Simulation summary

* Al2O3 (aluminum oxide) in R-3c, no. 167, (10-14) cleavage, corundum-type structure, a cut that shares one atomic plane's atoms between the two sides, with O outermost on both sides: r2SCAN (remark: this cut was chosen for its relaxed work, and a flat one may break fewer bonds; on a k-mesh that may miss the band edges) theoretical energy gap E_g with the separation across the cleavage plane rigidly increased by 0.15 Å 6.97 eV, theoretical energy gap E_g with the separation across the cleavage plane rigidly increased by 0.3 Å 6.47 eV, theoretical energy gap E_g with the separation across the cleavage plane rigidly increased by 0.45 Å 5.89 eV, theoretical energy gap E_g with the separation across the cleavage plane rigidly increased by 0.49 Å 5.73 eV, theoretical energy gap E_g with the separation across the cleavage plane rigidly increased by 0.6 Å 5.27 eV, theoretical energy gap E_g with the separation across the cleavage plane rigidly increased by 0.8 Å 4.40 eV
* Si in Fd-3m, Rh on Si's site at the perfect screw dislocation, Burgers vector 1/2⟨110⟩, line along ⟨110⟩, core structure: glide set, reconstructed with a double period, one defect per 15.4 Å of line: HSE06 on r²SCAN geometries (remark: the same calculation in r2SCAN missed its lab check) defect–dislocation interaction energy at E_F = E_g/2 above the VBM, attraction counted as positive, charge -1 at the core and +1 in bulk 1.19 eV, binding energy to the dislocation in charge state 0 (positive = attractive) 0.85 eV, binding energy to the dislocation in charge state -1 (positive = attractive) 1.50 eV
* HfAl2O5 glass, reaction Hf-O + NH3 → Hf-NH2 + H-O of one molecule with one Hf-O bond, for one 2 Å Hf–O linkage taken as typical, its attacked Hf having 7 bonds to O and its outgoing O having 1 to Al and 2 to Hf, at 103° and 121° to the linkage: PBE0-D3(BJ) on r²SCAN+rVV10 geometries (remark: the same calculation in r2SCAN+rVV10 missed its lab check on reaction energies; a learned potential made the glass; other bonds change too; the search is unsure in glasses with a metal; the attacked bond doesn't fully break) E(product) − E(empty glass) − E(free molecule) 1.44 eV
* OH-terminated amorphous Ta2O5 (4.7 OH nm⁻²), reaction O-AlMe2* + H2O → O-AlMe(OH)* + CH4 (co-reactant's ligand exchange; following O-H* + AlMe3 → O-AlMe2* + CH4; the grafted Al is bonded to one O and one OH of the surface), A_cell = 1.27 nm²: r²SCAN+rVV10 (remark: not checked against measurements; one patch of a glass that a learned potential made) E_ads before reaction (negative = bound) -1.03 eV, energy of the separated products relative to the separated reactants -1.47 eV, energy of the separated products relative to the separated reactants for the best site identified -1.52 eV, energy change on going from infinitely separated reactants to surface-bound products, before any desorb -1.63 eV, desorption energy of the gaseous byproduct 0.16 eV
* Si(OH)3-NHSiH3 + HF reaction in water (Si–N bond breaking, silicon nitride cluster model), 1 further explicit water, etchant at 1 mol/L, associative path: DLPNO-CCSD(T)/CBS//B3LYP-D4 plus ωB97M-V/SMD solvation (remark: this method missed its lab check; ωB97M-V's Si-N barriers are far below those from measured etch rates) ΔG‡ at 25 °C (maximum rise in G from the reactants or any prior minimum) 70.2 kJ mol⁻¹, log10 of the reaction rate per bond in 1/s from the Eyring equation at 25 °C with 1 M etchant 0.5
* Si–Si bond scission in SiH(OH)2-SiH3 (Si cluster model) by aqueous F⁻ in the presence of NH4⁺, 1 M pre-complexed etchant, +3 explicit H2O, associative route: ωB97M-V/SMD//B3LYP-D4 (remark: this method missed its lab check) ΔG‡ at 25 °C (maximum rise in G from the reactants or any prior minimum) 45.6 kJ mol⁻¹, log10 of the reaction rate per bond in 1/s from the Eyring equation at 25 °C with the preassociated etchant complex at 1 M 4.8
* amorphous In-Ga-Zn-O (In:Ga:Zn = 1:2:1), Zn atom (bonded to 5 O; 3.26 Å from the defect) at an O vacancy (charge +2; the missing O was bonded to 1 In, 1 Ga and 1 Zn; nearest metals Zn at 2.5 Å, In at 2.8 Å, Ga at 2.9 Å, Ga at 3.2 Å and Zn at 3.3 Å): r2SCAN (remark: not checked against measurements; a learned potential made the glass; without the cell's charged background, about 0.2 eV higher per unit of positive charge; with the core hole its sign may differ) Zn 1s XPS binding energy shift (initial-state approximation) referenced to the mean of all Zn sites in the defect-free film 0.43 eV, initial-state Zn 1s core-level binding energy shift relative to the same atom in the defect-free structure 0.08 eV
* a bilayer of GaSe-type GaInS2 (S-In-Ga-S from the bottom) on ZrS2 in AbC CaaC stacking, sites lettered from the bottom, anions in capitals, strained to a common lattice: rev-vdW-DF2 (remark: not checked against measurements) energy relative to AbC AbbA stacking 71.93 meV per unit cell, vdW gap d_vdW (atomic plane to atomic plane) 3.528 Å, Δφ (electrostatic potential in vacuum, above minus below) 452.7 mV
* wurtzite gallium nitride, nitrogen vacancy next to gallium-site iron, charge-state-specific ground-state geometry: DD-r²SCAN (remark: its two charges lie on unlike sites or axes; not checked against measurements) (+1/0) donor level above the valence band 1.80 eV, pressure coefficient of the (+1/0) transition level relative to the valence band maximum -9 meV/GPa, ∂(E_CBM − ε(+1/0))/∂P 47 meV/GPa
* hydroxylated wurtzite ZnO(0001), with 5.6 bridging OH per nm², reaction O-ZnCl* + H2O → O-Zn(OH)* + HCl (co-reactant's ligand exchange; following O-H* + ZnCl2 → O-ZnCl* + HCl; the grafted Zn is bonded to one O and one OH of the surface), 1.08 nm² cell: RPBE//r²SCAN+rVV10 (remark: not checked against measurements; the polar slab has an unscreened field; the reference surface relaxed to a lower form; the surface rearranged as it relaxed) energy of the separated products relative to the separated reactants for the best site identified 0.88 eV
* amorphous In-Ga-Zn-O (In:Ga:Zn = 3:2:1), O atom (bonded to 2 In and 2 Zn; 3.38 Å from the defect) at interstitial H (charge -1; as H on metal; nearest metals Ga at 1.6 Å, Ga at 2.9 Å, In at 3.0 Å, Zn at 3.5 Å and Ga at 3.5 Å): r2SCAN (remark: not checked against measurements; a learned potential made the glass; usually not the lowest form at this charge; without the cell's charged background, about 0.2 eV higher per unit of positive charge; with the core hole its sign may differ) O 1s XPS binding energy shift (initial-state approximation) referenced to the mean of all O sites in the defect-free film -0.22 eV, initial-state O 1s core-level binding energy shift relative to the same atom in the defect-free structure 0.09 eV
* Ru in P63/mmc, Si-F pair (Si on Ru's site and F off-centre on a vacant Ru site), 96-site supercell: RPBE on rescaled r²SCAN geometries (remark: not checked against measurements; may include binding to the vacancy beside F; the interaction reaches far, so further shells and periodic images may matter; only an order of magnitude, with no vibrational entropy) log₁₀ K_pair at 100 °C (dilute-limit equilibrium ratio of pair concentration to the product of isolated-solute concentrations, all per host atom) 6.5, log₁₀ K_pair at 400 °C (dilute-limit equilibrium ratio of pair concentration to the product of isolated-solute concentrations, all per host atom) 3.9